Calculated properties

a collision-limit estimate on CCSD(T)//PBE0-D3(BJ) with Lindemann falloff predicts that the gas-phase reaction cyclo[CH2CH2CHCHCHCHCHCH] → cyclo[CH2CHCHCHCHCHCHCH] + H (remark: not checked against measurements) has a common logarithm of an upper bound to k in s⁻¹ at 300 °C, N2 bath gas at 100 Pa of -5.9.

a collision-limit estimate on r2SCAN-D4//PBE0-D3(BJ) with Lindemann falloff predicts that the gas-phase reaction Co(Me-amd)2 → Co(CH3NC(CH3)N)(Me-amd) + CH3 (Me-amd: N,N'-dimethylacetamidinate) (remark: not checked against measurements; a ground state's spin is unsure) has a common logarithm of an upper bound to k in s⁻¹ at 300 °C, N2 bath gas at 100 Pa of -3.7.